Relaxed structures from a DFT study of these cases:
- Al on In's site with added F near the interface of amorphous HfO2 on amorphous In2O3
- Al on In's site near the interface of amorphous HfO2 on amorphous In2O3

They can include metastable forms and reference structures, such as a clean host or a free molecule. Learned potentials proposed many of the starting structures, and made any amorphous part.

A periodic cell (AlFHf40In51O158, charge -1), relaxed in HSE06:
251
Lattice="11 0 0 0 11 0 0 0 26.2338" pbc="T T T"
O 10.882 9.503 0.035
Hf 7.718 8.126 0.241
Hf 5.531 5.543 0.332
O 9.512 7.174 0.3
O 5.783 9.478 0.285
O 10.982 4.55 0.413
O 3.834 6.487 0.539
In 9.825 0.24 0.616
O 1.051 0.866 0.562
O 7.737 0.842 0.719
In 1.761 5.705 0.656
O 2.71 3.693 0.991
O 2.749 9.735 1.095
In 5.735 0.373 1.389
In 0.763 2.901 1.401
In 4.236 8.336 1.392
O 3.792 1.314 1.602
O 6.485 7.164 1.623
O 8.658 9.344 1.692
O 9.902 1.966 1.887
In 10.728 8.371 1.932
In 7.958 2.891 2.031
O 5.573 4.655 2.107
O 1.511 7.298 2.101
In 2.12 0.189 2.445
O 6.129 2.063 2.597
In 4.204 3.12 2.688
O 1.034 4.819 2.882
O 8.307 4.768 2.947
O 0.231 10.201 3.106
O 5.678 10.254 3.237
O 1.369 1.994 3.274
In 6.594 5.944 3.424
O 4.208 7.637 3.375
In 7.503 9.254 3.367
In 10.172 5.356 3.614
O 10.056 7.453 3.741
In 2.367 6.517 3.816
In 10.294 1.462 3.913
O 8.265 2.066 4.085
O 3.497 4.575 4.161
In 6.37 1.018 4.544
O 7.225 7.599 4.459
O 2.715 10.616 4.477
O 4.389 2.095 4.622
In 1.577 3.669 4.647
O 10.441 3.454 4.705
In 4.254 9.116 4.866
O 7.945 10.501 4.94
In 0.856 9.672 5.086
O 2.276 8.099 5.325
O 6.463 5.057 5.394
In 8.365 3.602 5.557
O 1.289 5.631 5.587
In 9.002 7.541 5.632
O 10.717 0.516 5.685
O 9.287 5.514 5.7
In 4.82 3.8 5.795
In 3.243 0.958 6.083
O 5.143 10.783 6.105
O 6.715 2.45 6.19
O 1.843 2.595 6.387
O 10.397 8.928 6.454
O 4.718 7.992 6.625
In 9.026 10.579 6.674
In 2.656 6.741 7.003
In 10.792 5.025 7.103
In 6.081 6.384 7.142
O 4.23 5.284 7.191
O 7.656 7.903 7.179
O 4.239 2.416 7.44
O 9.674 3.168 7.417
In 0.375 1.61 7.515
O 1.951 10.966 7.496
In 6.023 1.386 7.796
In 5.816 9.362 7.855
O 7.452 10.812 8.058
O 1.609 5.045 8.178
O 10.183 0.112 8.38
O 10.134 6.554 8.379
O 1.714 7.689 8.546
In 2.991 3.615 8.583
O 7.318 5.208 8.612
In 0.361 9.229 8.564
O 4.781 10.925 8.917
In 8.301 7.226 9.132
O 6.048 7.707 9.124
O 1.513 2.186 9.318
In 8.716 3.524 9.341
In 2.718 0.353 9.498
O 6.664 2.447 9.498
In 0.769 6.118 9.796
O 9.586 8.921 9.755
O 10.48 4.397 9.943
O 4.062 4.388 10.123
In 8.75 10.852 10.067
In 6.058 4.522 10.178
O 1.46 9.931 10.232
O 9.327 1.849 10.595
In 5.721 0.85 10.706
O 6.798 10.06 10.839
O 3.801 1.469 10.916
In 0.403 2.973 11.08
O 7.967 7.352 11.239
O 3.644 7.459 11.185
In 5.725 8.004 11.177
O 7.83 4.257 11.301
O 1.645 4.906 11.542
O 0.498 7.303 11.497
O 5.768 5.911 11.76
In 2.112 8.684 11.783
In 9.726 8.363 11.894
In 3.67 5.453 11.976
O 9.115 10.401 12.22
In 8.314 2.57 12.431
O 6.668 1.266 12.462
F 2.509 10.744 12.465
O 1.197 1.998 12.712
In 3.264 1.98 12.837
In 7.705 5.858 12.751
O 10.167 3.699 12.858
In 0.23 5.543 13.049
O 4.393 3.674 13.104
O 5.75 8.786 13.162
In 7.123 10.342 13.165
O 9.514 6.813 13.433
O 0.048 9.22 13.468
O 2.975 8.599 13.699
Al 10.01 10.719 13.819
O 9.258 1.425 13.971
O 7.205 3.462 14.17
O 4.011 6.011 14.207
O 1.357 4.171 14.386
Hf 0.154 2.573 14.46
O 3.644 0.939 14.584
O 6.701 6.014 14.568
In 2.171 10.345 14.555
O 8.81 9.55 14.658
Hf 5.367 4.29 14.779
O 0.815 6.6 14.803
Hf 4.542 8.029 14.751
O 0.355 0.442 14.89
O 6.831 0.338 15.148
Hf 10.498 8.071 15.167
Hf 2.413 5.517 15.542
Hf 7.921 2.172 15.599
O 9.683 3.506 15.653
O 6.329 8.453 15.788
O 1.184 8.973 15.796
O 3.563 3.839 15.918
O 3.848 9.72 16.03
Hf 4.874 0.567 16.172
O 5.878 2.584 16.249
O 9.191 6.471 16.26
O 3.368 7.184 16.384
O 0.975 2.288 16.481
Hf 7.16 6.796 16.461
Hf 7.995 10.026 16.519
O 9.102 0.771 16.583
O 5.695 5.332 16.69
O 9.97 9.292 16.915
Hf 9.389 4.665 17.236
Hf 0.062 0.738 17.364
O 1.721 5.018 17.379
Hf 2.307 8.578 17.361
O 8.01 3.196 17.458
O 6.205 10.678 17.498
O 3.635 1.118 17.634
Hf 2.557 3.091 17.606
O 7.796 8.323 17.821
Hf 6.214 3.953 17.975
O 1.426 10.392 18.001
O 0.681 7.486 18.111
O 7.633 5.567 18.25
O 4.377 3.401 18.547
O 10.597 4.414 18.757
Hf 9.931 8.584 18.837
O 8.454 10.356 18.822
O 1.488 1.693 18.926
O 10.088 1.517 19.016
O 3.194 9.053 19.2
Hf 6.549 9.655 19.151
Hf 1.196 5.816 19.332
Hf 2.899 0.157 19.385
O 5.809 7.825 19.408
O 2.12 3.887 19.633
O 3.122 6.266 19.588
O 9.044 7.156 19.914
O 4.957 10.722 19.939
Hf 0.236 2.916 20.109
O 6.108 4.441 20.074
Hf 7.131 6.37 20.198
O 10.455 9.877 20.286
Hf 8.95 0.562 20.425
Hf 4.068 3.65 20.51
Hf 4 7.662 20.521
O 7.207 1.774 20.618
O 0.469 7.427 20.623
O 3.64 1.689 20.81
O 7.183 10.222 21.076
O 0.268 4.901 21.161
O 1.904 10.733 21.23
O 9.604 2.435 21.323
O 8.403 5.116 21.305
Hf 5.629 0.758 21.549
O 5.462 6.63 21.514
Hf 0.828 9.076 21.747
Hf 7.414 3.475 21.837
Hf 9.89 6.513 21.835
O 1.091 2.459 21.991
O 3.193 4.7 21.974
O 7.792 7.57 22.013
O 5.363 2.835 22.147
O 2.759 8.056 22.059
O 9.321 0.095 22.386
O 9.999 8.492 22.658
O 4.257 10.919 22.745
Hf 2.489 1.066 22.809
Hf 8.041 9.534 22.895
Hf 1.317 4.441 22.991
O 6.441 4.771 23.208
O 0.664 6.451 23.168
Hf 10.242 1.761 23.263
Hf 6.452 6.797 23.373
O 6.781 0.298 23.53
O 8.217 2.745 23.493
Hf 4.418 4.396 23.621
O 6.147 8.827 23.644
O 0.835 0.577 23.823
O 3.006 2.811 23.821
O 9.251 6.242 23.926
O 1.124 9.008 23.851
O 10.764 3.628 23.989
O 4.543 6.437 23.989
Hf 2.59 7.292 24.028
O 2.497 5.211 24.47
Hf 5.02 10.296 24.553
Hf 10.455 7.847 24.708
O 8.571 8.992 24.814
O 3.155 0.453 24.876
O 3.485 8.927 24.919
O 9.381 1.104 25.007
Hf 7.452 1.742 25.094
In 9.427 4.686 25.304
O 6.872 6.567 25.412
O 4.974 3.911 25.524
Hf 1.761 10.142 25.529
O 5.496 1.133 25.585
O 1.234 7.288 25.611
In 3.567 2.262 25.882
O 7.89 3.548 26.17

A periodic cell (AlFHf40In51O158, net moment 1 μB), relaxed in HSE06:
251
Lattice="11 0 0 0 11 0 0 0 26.2338" pbc="T T T"
O 10.879 9.491 0.036
Hf 7.715 8.115 0.247
O 9.515 7.152 0.294
O 5.791 9.459 0.291
O 10.996 4.543 0.427
Hf 5.564 5.512 0.356
O 3.867 6.465 0.524
In 9.829 0.226 0.642
O 1.05 0.847 0.581
In 1.788 5.685 0.606
O 7.737 0.845 0.748
O 2.715 3.679 1.001
O 2.75 9.708 1.106
In 5.73 0.352 1.404
In 0.767 2.896 1.431
In 4.239 8.311 1.391
O 3.784 1.291 1.611
O 6.513 7.128 1.633
O 8.657 9.325 1.693
O 9.909 1.956 1.912
In 10.729 8.327 1.923
In 7.954 2.855 2.054
O 5.565 4.626 2.131
O 1.508 7.239 2.085
In 2.114 0.16 2.458
O 6.121 2.035 2.627
In 4.199 3.084 2.707
O 1.024 4.762 2.914
O 8.293 4.72 2.995
O 0.223 10.157 3.095
O 5.664 10.215 3.234
O 1.367 1.957 3.299
In 6.578 5.91 3.446
O 4.203 7.587 3.367
In 7.492 9.216 3.36
In 10.167 5.318 3.627
O 10.051 7.419 3.742
In 2.359 6.461 3.803
In 10.293 1.435 3.936
O 8.262 2.016 4.104
O 3.493 4.528 4.185
O 7.2 7.572 4.466
O 2.687 10.565 4.491
In 6.356 0.966 4.554
O 4.366 2.035 4.635
In 1.577 3.619 4.673
O 10.438 3.419 4.754
In 4.228 9.06 4.86
O 7.923 10.45 4.947
In 0.82 9.603 5.069
O 2.249 8.045 5.309
O 6.435 5.018 5.418
In 8.341 3.564 5.557
O 1.286 5.586 5.595
In 8.972 7.502 5.626
O 10.716 0.463 5.695
O 9.262 5.478 5.699
In 4.812 3.739 5.805
In 3.216 0.895 6.092
O 5.115 10.703 6.107
O 6.7 2.401 6.2
O 1.818 2.549 6.431
O 10.372 8.87 6.463
O 4.664 7.91 6.62
In 9.02 10.536 6.667
In 2.631 6.708 7.003
In 10.785 4.949 7.06
O 4.196 5.202 7.243
In 6.043 6.318 7.167
O 7.627 7.835 7.182
O 4.214 2.345 7.426
O 9.669 3.108 7.435
In 0.357 1.563 7.55
O 1.915 10.904 7.528
In 6.004 1.338 7.805
In 5.787 9.297 7.831
O 7.425 10.748 8.042
O 1.584 4.996 8.174
O 10.172 0.055 8.39
O 10.071 6.385 8.417
In 2.995 3.594 8.542
O 7.289 5.104 8.627
O 1.656 7.635 8.553
In 0.356 9.214 8.587
O 4.742 10.879 8.894
In 8.266 7.149 9.115
O 5.99 7.626 9.093
O 1.587 2.116 9.398
In 8.744 3.491 9.363
In 2.718 0.273 9.494
O 6.473 2.354 9.557
O 9.569 8.851 9.749
In 0.712 6.029 9.781
O 10.542 4.227 10.011
In 8.659 10.747 10.02
O 4.023 4.133 10.227
In 6.024 4.411 10.179
O 1.472 9.88 10.302
O 9.028 1.734 10.52
In 5.689 0.696 10.706
O 6.74 9.927 10.79
In 0.591 2.904 11.18
O 7.931 7.278 11.205
O 3.629 7.421 11.221
In 5.718 7.971 11.159
O 3.715 0.861 11.258
O 7.822 4.186 11.307
O 1.657 4.907 11.531
O 0.434 7.239 11.47
O 5.755 5.877 11.693
In 2.04 8.576 11.764
In 9.645 8.283 11.891
F 0.133 0.732 11.974
In 3.673 5.432 11.959
O 8.94 10.29 12.249
In 8.251 2.459 12.388
O 6.517 1.185 12.527
In 7.671 5.788 12.716
O 10.257 3.546 12.805
In 3.725 2.004 12.918
O 1.683 2.423 13.026
In 0.178 5.505 12.983
O 4.58 3.789 13.099
O 5.764 8.704 13.19
In 7.103 10.273 13.283
Al 10.293 10.914 13.302
O 9.485 6.704 13.394
O 10.946 9.194 13.4
O 3.015 9.033 13.516
O 9.269 1.399 13.934
O 7.239 3.452 14.152
O 3.982 6.101 14.173
O 1.348 4.178 14.32
Hf 0.117 2.535 14.51
O 0.455 0.486 14.601
O 3.809 0.871 14.583
O 6.769 5.982 14.573
O 0.822 6.572 14.724
Hf 4.458 8.101 14.713
In 2.206 10.46 14.723
Hf 5.443 4.346 14.833
O 8.614 9.115 14.864
Hf 10.456 8.091 15.148
O 6.914 0.344 15.187
Hf 2.424 5.56 15.543
Hf 7.952 2.203 15.589
O 9.721 3.551 15.646
O 1.177 8.956 15.76
O 3.556 3.867 15.88
O 6.038 8.35 15.893
O 3.781 9.769 16.091
O 5.898 2.609 16.245
Hf 4.939 0.587 16.251
O 9.27 6.516 16.284
O 3.301 7.21 16.346
Hf 7.177 6.866 16.425
O 0.979 2.192 16.48
O 9.19 0.863 16.568
Hf 8.12 10.1 16.552
O 5.711 5.378 16.701
O 10.103 9.511 17.017
Hf 9.407 4.719 17.244
O 1.69 5.009 17.349
O 8.021 3.243 17.433
Hf 2.29 8.599 17.382
Hf 0.043 0.723 17.522
O 6.26 10.687 17.504
Hf 2.554 3.098 17.605
O 3.663 1.167 17.654
O 7.863 8.384 17.761
Hf 6.237 4.001 17.991
O 1.511 10.424 17.997
O 0.677 7.499 18.112
O 7.651 5.618 18.235
O 4.373 3.468 18.524
O 10.595 4.44 18.773
Hf 9.969 8.611 18.868
O 8.472 10.398 18.868
O 1.478 1.702 18.956
O 10.067 1.566 19.082
O 3.22 9.063 19.204
Hf 6.581 9.667 19.161
Hf 1.196 5.829 19.338
Hf 2.931 0.167 19.412
O 5.846 7.839 19.398
O 2.124 3.902 19.62
O 3.123 6.287 19.562
O 9.024 7.209 19.929
O 4.987 10.741 19.935
O 6.126 4.452 20.069
Hf 0.239 2.948 20.152
Hf 7.142 6.384 20.21
O 10.503 9.917 20.286
Hf 8.935 0.591 20.485
Hf 4.079 3.67 20.505
Hf 4.017 7.667 20.512
O 7.215 1.796 20.641
O 0.457 7.447 20.608
O 3.663 1.709 20.799
O 7.192 10.238 21.096
O 0.282 4.918 21.167
O 1.932 10.745 21.238
O 8.421 5.128 21.303
O 9.602 2.465 21.373
O 5.471 6.637 21.5
Hf 5.636 0.776 21.566
Hf 9.89 6.533 21.848
Hf 0.848 9.087 21.755
Hf 7.434 3.493 21.865
O 1.103 2.476 22.005
O 3.196 4.703 21.973
O 7.795 7.574 22.036
O 2.767 8.066 22.04
O 5.37 2.856 22.152
O 9.327 0.105 22.42
O 10.008 8.508 22.658
Hf 2.488 1.077 22.832
O 4.261 10.937 22.754
Hf 8.042 9.541 22.918
Hf 1.323 4.453 23.007
O 6.449 4.787 23.21
O 0.685 6.472 23.156
Hf 10.242 1.779 23.308
Hf 6.44 6.811 23.381
O 6.783 0.312 23.546
O 8.214 2.761 23.529
Hf 4.427 4.397 23.623
O 6.146 8.84 23.648
O 0.836 0.594 23.839
O 3.014 2.818 23.831
O 1.137 9.026 23.847
O 9.279 6.247 23.93
O 10.77 3.648 24.006
O 4.529 6.444 23.952
Hf 2.597 7.305 24.019
O 2.497 5.218 24.489
Hf 5.021 10.303 24.564
Hf 10.463 7.859 24.71
O 8.574 8.99 24.824
O 3.154 0.454 24.887
O 3.493 8.929 24.921
O 9.379 1.115 25.041
Hf 7.451 1.753 25.124
In 9.43 4.71 25.34
O 6.87 6.562 25.408
O 4.987 3.903 25.52
Hf 1.764 10.136 25.549
O 5.498 1.127 25.607
O 1.246 7.303 25.605
In 3.573 2.259 25.895
O 7.882 3.566 26.2

A periodic cell (Hf40In52O158), relaxed in r2SCAN:
250
Lattice="11 0 0 0 11 0 0 0 26.2338" pbc="T T T"
O 10.888 9.512 0.031
O 9.512 7.161 0.247
Hf 7.717 8.173 0.202
O 5.843 9.501 0.248
Hf 5.549 5.524 0.323
O 10.982 4.61 0.47
O 3.874 6.506 0.549
In 9.838 0.261 0.607
O 1.082 0.852 0.576
In 1.798 5.744 0.623
O 7.737 0.901 0.739
O 2.725 3.717 1
O 2.808 9.693 1.118
In 5.736 0.377 1.384
In 0.786 2.93 1.433
In 4.348 8.334 1.46
O 3.79 1.307 1.595
O 6.503 7.241 1.664
O 8.675 9.367 1.656
O 9.927 1.999 1.872
In 10.714 8.365 1.924
In 7.948 2.871 2.042
O 5.565 4.641 2.095
O 1.489 7.286 2.131
In 2.148 0.168 2.455
O 6.108 2.048 2.637
In 4.188 3.096 2.715
O 1.065 4.789 2.937
O 8.25 4.718 3.054
O 0.225 10.208 3.123
O 5.626 10.156 3.181
O 1.404 1.972 3.305
In 7.474 9.149 3.301
O 4.247 7.507 3.42
In 6.494 5.934 3.451
In 10.168 5.31 3.595
O 9.896 7.404 3.654
In 2.36 6.463 3.839
In 10.312 1.394 3.887
O 8.278 1.969 4.068
O 3.515 4.528 4.208
In 6.369 0.949 4.543
O 7.071 7.591 4.526
O 2.759 10.574 4.472
O 4.377 2.02 4.648
O 10.438 3.404 4.694
In 1.58 3.618 4.714
In 4.285 9.05 4.873
O 7.918 10.404 4.895
In 0.902 9.679 5.111
O 2.269 8.062 5.348
O 6.47 4.999 5.409
In 8.366 3.562 5.507
O 1.301 5.593 5.644
In 8.914 7.478 5.57
O 10.72 0.482 5.704
O 9.31 5.471 5.749
In 4.833 3.732 5.825
In 3.267 0.891 6.13
O 5.183 10.703 6.121
O 6.748 2.378 6.196
O 10.335 8.857 6.336
O 1.846 2.583 6.505
In 8.994 10.564 6.622
O 4.672 7.928 6.664
In 10.819 4.947 7.145
In 6.071 6.326 7.123
In 2.701 6.724 7.05
O 7.658 7.852 7.197
O 4.249 5.212 7.251
O 4.272 2.357 7.447
O 9.696 3.062 7.409
O 1.956 10.859 7.467
In 0.389 1.474 7.573
In 6.037 1.321 7.81
In 5.795 9.297 7.899
O 7.466 10.746 8.082
O 1.676 5.047 8.213
O 10.239 6.635 8.366
In 0.07 8.817 8.356
O 10.205 10.906 8.387
In 2.945 3.473 8.581
O 7.346 5.103 8.579
O 1.798 7.772 8.652
O 4.738 10.893 8.913
In 8.268 7.07 9.113
O 6.022 7.575 9.106
In 8.724 3.417 9.307
O 1.524 1.999 9.398
O 6.667 2.345 9.541
In 2.608 10.974 9.594
O 10.525 4.323 9.836
In 0.856 6.035 9.847
O 9.501 8.812 9.765
In 8.672 10.769 10.03
In 6.045 4.426 10.147
O 4.048 4.105 10.207
O 9.366 1.754 10.601
In 5.609 0.764 10.74
O 6.692 9.948 10.817
In 0.384 2.881 11.092
O 3.667 7.316 11.124
O 3.652 1.048 11.205
O 7.869 4.208 11.236
O 7.937 7.168 11.21
In 5.75 7.891 11.166
O 0.576 7.322 11.442
O 1.656 4.812 11.542
In 2.272 8.782 11.471
O 5.774 5.785 11.767
In 9.652 8.189 11.833
In 3.682 5.379 11.981
O 8.992 10.22 12.155
O 6.693 1.2 12.433
In 8.29 2.552 12.38
O 1.13 1.809 12.778
O 10.223 3.723 12.82
In 7.697 5.724 12.808
In 3.19 2.123 12.887
O 0.816 9.924 12.874
In 0.274 5.566 13.04
O 4.436 3.686 13.145
O 5.882 8.576 13.174
In 7.058 10.259 13.155
O 9.507 6.729 13.45
O 0.007 8.791 13.419
O 3.199 8.921 13.466
In 10.061 10.789 13.853
O 9.244 1.654 14.012
O 7.207 3.535 14.127
O 3.988 6.057 14.184
O 1.494 4.141 14.292
O 3.686 0.943 14.518
Hf 0.171 2.687 14.535
O 6.701 6.034 14.63
In 2.225 10.404 14.579
Hf 4.527 8.061 14.7
Hf 5.375 4.328 14.825
O 8.758 9.304 14.757
O 0.749 6.481 14.92
O 6.877 0.347 15.121
O 0.489 0.586 15.159
Hf 10.44 7.962 15.355
Hf 7.92 2.244 15.601
Hf 2.436 5.532 15.572
O 9.671 3.64 15.651
O 1.168 8.959 15.7
O 6.188 8.473 15.844
O 3.568 3.848 15.937
O 3.801 9.775 16.043
Hf 4.88 0.609 16.172
O 5.883 2.625 16.22
O 9.172 6.529 16.334
O 3.347 7.231 16.337
O 9.12 0.824 16.544
Hf 7.094 6.855 16.498
Hf 8.015 10.079 16.544
O 0.912 2.496 16.579
O 5.65 5.369 16.747
O 10.012 9.37 16.969
Hf 9.369 4.72 17.293
Hf 2.297 8.634 17.325
Hf 0.092 0.82 17.378
O 1.78 5.087 17.421
O 8.007 3.224 17.479
O 6.203 10.741 17.492
O 3.628 1.168 17.608
Hf 2.565 3.14 17.656
O 7.791 8.385 17.801
Hf 6.22 3.994 18.025
O 1.448 10.445 17.955
O 0.668 7.52 18.058
O 7.621 5.61 18.277
O 4.396 3.415 18.577
O 10.611 4.485 18.779
O 8.45 10.418 18.821
Hf 9.97 8.642 18.881
O 10.065 1.603 19.019
O 1.488 1.72 18.954
Hf 6.547 9.7 19.15
O 3.172 9.074 19.176
Hf 1.214 5.869 19.343
Hf 2.903 0.186 19.387
O 5.812 7.86 19.38
O 3.149 6.284 19.61
O 2.121 3.926 19.658
O 9.039 7.216 19.912
O 4.942 10.748 19.932
Hf 0.23 2.97 20.13
O 6.102 4.496 20.103
Hf 7.125 6.426 20.221
O 10.475 9.963 20.294
Hf 8.936 0.632 20.421
Hf 4.069 3.695 20.539
Hf 4.01 7.712 20.515
O 7.189 1.825 20.595
O 0.47 7.502 20.584
O 3.644 1.729 20.807
O 7.172 10.262 21.071
O 0.277 4.964 21.178
O 1.919 10.775 21.219
O 9.577 2.52 21.334
O 8.415 5.16 21.297
O 5.465 6.695 21.527
Hf 5.615 0.801 21.552
Hf 7.433 3.513 21.834
Hf 9.888 6.56 21.833
Hf 0.845 9.131 21.753
O 1.079 2.509 22.001
O 3.187 4.752 22
O 7.795 7.62 22
O 2.765 8.091 22.051
O 5.359 2.873 22.165
O 9.305 0.165 22.381
O 10.007 8.553 22.644
O 4.247 10.943 22.738
Hf 2.469 1.095 22.829
Hf 8.045 9.589 22.886
Hf 1.308 4.484 23.022
O 6.452 4.807 23.203
O 0.653 6.507 23.19
Hf 10.229 1.823 23.279
Hf 6.485 6.827 23.384
O 6.775 0.345 23.518
O 8.204 2.793 23.505
Hf 4.433 4.422 23.624
O 6.169 8.855 23.655
O 0.806 0.624 23.815
O 2.994 2.844 23.828
O 1.153 9.063 23.839
O 9.214 6.306 23.893
O 10.749 3.695 24.022
O 4.564 6.457 23.998
Hf 2.622 7.33 24.021
O 2.488 5.253 24.513
Hf 5.032 10.329 24.543
Hf 10.473 7.897 24.687
O 8.597 9.055 24.806
O 3.139 0.455 24.875
O 3.527 8.938 24.909
O 9.363 1.149 25.014
Hf 7.439 1.804 25.103
In 9.414 4.802 25.363
O 6.89 6.58 25.43
O 4.98 3.913 25.519
O 5.49 1.161 25.583
O 1.274 7.383 25.618
Hf 1.799 10.107 25.574
In 3.546 2.269 25.885
O 7.858 3.618 26.189
